formula, case, theory, remark, "relative energy of the initial state, referenced to the neutral dangling bond, gas-phase H₂ and a 4H-SiC VBM hole [eV]", ΔE (final state − neutral dangling bond − gas-phase H₂ − hole at 4H-SiC valence-band maximum) [eV]
"near-interface C dangling bond with three Si back-bonds at SiO₂ on both polar faces of 4H-SiC, in model 3", "0.8 Å into the 4H-SiC from interface 2, the C face, (000-1), of 4H-SiC against SiO2, total charge +1, reaction: C-H + H in a bond of the channel → bare C + H2", r2SCAN, one path at one site in one model; the bonds that change differ from those named; a lower spin state wasn't relaxed; the same calculation in HSE06 missed its lab check, -1.35, 0.39